Computed values

rutile SnO2 in P42/mnm, S on O's site, neutral, 1e20 defects/cm³, averaged over directions / r²SCAN + T-matrix and Boltzmann transport (remark: this method missed its lab check) / 200 K lattice thermal conductivity 54.1 W m⁻¹ K⁻¹ / 400 K lattice thermal conductivity 27.1 W m⁻¹ K⁻¹ / 600 K lattice thermal conductivity 18.1 W m⁻¹ K⁻¹
antiparallel MgBr2 bilayer whose upper layer is translated by 5/12 of the long diagonal of the cell relative to AbC CbA stacking, sites lettered from the bottom, anions in capitals, AbC AcB is at 1/3 / r²SCAN+rVV10 (remark: not checked against measurements) / total energy relative to the AbC AcB stacking 6.25 meV per unit cell / vertical distance between the nearest atomic planes of adjacent layers 3.354 Å / potential step ΔV (upper minus lower vacuum) -2.6 mV
gaseous V(O)H3, name: trihydridooxovanadium / binary-encounter-Bethe (BEB) theory on G0W0 levels//ωB97X-D3(BJ) (remark: not checked against measurements) / total electron-impact ionization cross section at 12 eV 0.00122 Å² / total electron-impact ionization cross section at 15 eV 0.760 Å² / total electron-impact ionization cross section at 20 eV 2.32 Å² / total electron-impact ionization cross section at 30 eV 4.30 Å² / total electron-impact ionization cross section at 50 eV 5.90 Å² / total electron-impact ionization cross section at 70 eV 6.37 Å²
O monovacancy near the interface of Al2O3-capped, In-terminated InP(001), 0.7 Å into the amorphous Al2O3 from interface 2, the lower cation-terminated (001) face of InP against Al2O3, at a site bonded to 2 Al + 1 In, Fermi level at the VBM of InP, against O2 molecules / r2SCAN (remark: one site in one model; a lower structure may be missing; not checked against measurements) / E_f (q = +2) 5.30 eV
monoclinic HfO2 in P21/c, W on Hf's site / r2SCAN (remark: the spin is unsure) / number of unpaired electrons (q = -3) 1 / number of unpaired electrons (q = -4) 0.0
Al3Sc (scandium trialuminide) in No. 221, L12, [110] uniaxial compression, all other stresses zero / r2SCAN / separation r(Al–Al) of the neighboring atoms pulled apart most under compression to 0% strain 2.887 Å / separation r(Al–Al) of the neighboring atoms pulled apart most under compression to 0.8% strain 2.890 Å / separation r(Al–Al) of the neighboring atoms pulled apart most under compression to 2% strain 2.896 Å / separation r(Al–Al) of the neighboring atoms pulled apart most under compression to 4% strain 2.906 Å / separation r(Al–Al) of the neighboring atoms pulled apart most under compression to 6% strain 2.914 Å / separation r(Al–Al) of the neighboring atoms pulled apart most under compression to 8% strain 2.921 Å
monoclinic zirconia, defect pair of an yttrium dopant on a zirconium site and a fluorine interstitial, charge -2, atom: F with 2 Zr at 2.22 to 2.28 Å, 7 O at 2.35 to 2.78 Å and 1 Y at 2.43 Å, part of the defect / PBEsol ΔSCF on r²SCAN geometries (remark: such values missed their lab check, which had only other elements) / F 1s BE shift referenced to the fluorine-on-oxygen defect with charge +1 -1.92 eV
an O vacancy with added N near the interface of amorphous Al2O3 on amorphous InGaZnO4, 1.2 Å into the amorphous Al2O3 from interface 1 / TASK (remark: one site in one model; one charge is only metastable; the glass itself may hold the carrier; the passivant doesn't stay bonded at the defect; includes a wider rearrangement of the stack; an unsure charge correction; its depth differs with its charge; the same calculation in HSE06 missed its lab check) / +5/+4 CTL referenced to the VBM of amorphous InGaZnO4 0.05 eV / +4/+3 CTL referenced to the VBM of amorphous InGaZnO4 0.10 eV